Computed values

When Si(OH)2F2 (space group P21/c) is calculated with r2SCAN+rVV10, the formation energy is -2.35 eV/atom.
When KCeNiAcO6 (space group F-43m) is calculated with r2SCAN+rVV10, the formation energy is -2.59 eV/atom.
We ran DFT (r2SCAN) on TlNbWO6 (space group Imma) and found that its formation energy is -2.35 eV/atom.
When Na24BeTe7F12 (space group P3m1) is calculated with DFT (r2SCAN), the formation energy is -2.12 eV/atom.